Calculations on the etch step (*O)SiF2(CH3) + H2O(g) → *OH + SiF2(CH3)(OH)(g) (H2O breaking the last Si-O back bond) on α-cristobalite SiO₂(101) slab terminated by 4.9 single Si–OH groups per nm² of surface (1.63 nm² supercell) with r2SCAN+rVV10 yield a length of the new O-H bond in the product of 0.97 Å.